Computed values

zinc blende ZnS [F-43m] was studied in HSE06, where its computed band gap equals 3.47 eV. Experimentally, it has a band gap of 3.6 eV (β, 0 K).

Pb2ZnSe2Te [I4/mmm] was studied in HSE06, where its computed band gap equals 0.00 eV.

Within vdW-DF-cx, ZrSi2 [Cmcm] is found to have a computed band gap of 0.00 eV. In the lab, it shows a band gap of 0 eV (metallic, no gap).

ordered SbP1.5As0.5Al [P3m1] was studied in PBEsol, where its computed band gap equals 0.00 eV.

Within PBEsol, ordered LiZnAs0.5P0.5 [P-4m2] (2/2 superlattice) is found to have a computed band gap of 1.03 eV.

CsCl-type cesium bromide [Pm-3m] (at 2 gigapascals) was studied in GW (G0W0@PBE), where its computed band gap equals 6.73 eV. When CsBr (Pm-3m) at ambient pressure is measured, the band gap is 7.3 eV.

CaMg2As2 [P-3m1] was studied in AM05, where its computed band gap equals 1.16 eV.

Within PBEsol, ScGaPAs [P3m1] is found to have a computed band gap of 0.97 eV.